| crystal | system | theory | remark | ΔEa,app (covered − clean), with gas-phase reference states [eV] |
|---|---|---|---|---|
| reaction Al(C2H5)3* → Al(C2H5)2* + C2H5* on Al-terminated γ-TiAl(110) precovered with 3.7 N(CH3)2 per nm² | lateral cell area: 1.37 nm² | optB88-vdW//rev-vdW-DF2 | the same calculation in rev-vdW-DF2 missed its lab check on clean surfaces' barriers; the barrier may be far too high, as the path may not begin at the reactant's lowest pose; the layer rearranges into a higher form than its reference, and a lower one may exist; getting through the layer probably has a higher barrier; it binds differently on the clean surface | 1.03 |
| Al(C2H5)3* → Al(C2H5)2* + C2H5* over Al-terminated θ-phase CuAl2(001), hfac precoverage 2.2 nm⁻² | 1.83 nm² cell, hfac: hexafluoroacetylacetonate | r²SCAN+rVV10//rev-vdW-DF2 | the same calculation in rev-vdW-DF2 missed its lab check on clean surfaces' barriers; the barrier may be too high, as the path starts above the reactants' lowest state; the surface itself rearranges; counts from the reactant's rearranged layer; the top may be too high, as its layer is in a higher form than the reactant's; the search may have missed a lower arrangement of the layer; only an estimate, as no saddle converged; it binds differently on the clean surface; the clean surface's cell may differ in width | 0.89 |
| the reaction HCOOH* → COOH* + H* on Rh(111) precovered with 1.9 (EtCp) per nm² | 1.57 nm² cell | RPBE//rev-vdW-DF2 | the clean surface's cell may differ in width; the clean surface's value is doubtful | 0.28 |
| elementary step SiH3CH3* → CH3* + SiH3* over the Si termination of NbSi2(10-12) covered by an additional 13.7 Si atoms per nm² | lateral cell area: 1.53 nm² | optB88-vdW//rev-vdW-DF2 | the same calculation in rev-vdW-DF2 missed its lab check on clean surfaces' barriers; the layer has a lower arrangement that the search missed; the clean surface was searched harder than the layer; it binds differently on the clean surface | 0.67 |